First-principles data

Task: estimate the DFT (r2SCAN) result for NaMgCuSi in Pmn2_1.
Answer: formation energy 0.0 eV per atom

Q: What does DFT (r2SCAN) give for DyPaO4 in Fd-3m?
A: The formation energy is -4.0 eV per atom.

Q: What does r2SCAN+rVV10 give for Li2V7Si4S16 in P1?
A: The computed band gap is 1.3 eV.

Q: What does DFT (r2SCAN) give for Zn5Ga16Si3As24 in P2?
A: The formation energy is -0.4 eV per atom.

Q: What does DFT (r2SCAN) give for the (331) surface of MgFeRh2 in Fm-3m?
A: The work function is 4.1 eV.

Q: What does DFT (r2SCAN) give for LiZn2Ta2F15 in R-3c?
A: The computed band gap is 4.5 eV.

Q: What does DFT (r2SCAN) give for Co32IrB31 in Cm?
A: The shear modulus is 117 GPa and the Young's modulus is 310 GPa.

Task: estimate the hybrid DFT (HSE06) result for InGa2Te3 in C2/m.
Answer: computed band gap 1.8 eV